Crystal; Symmetry; Functional; Result
ordered Cs0.5K0.5ZnCl3; C2/c, no. 15; r2SCAN+rVV10; "Zn–Cl nearest-neighbor distance 2.21 Å; K–Cl nearest-neighbor distance 3.02 Å; Cs–Cl nearest-neighbor distance 3.49 Å"
Sb2O2(CO3); Cm, no. 8; r2SCAN+rVV10; "C–O nearest-neighbor distance 1.25 Å; Sb–O nearest-neighbor distance 1.94 Å"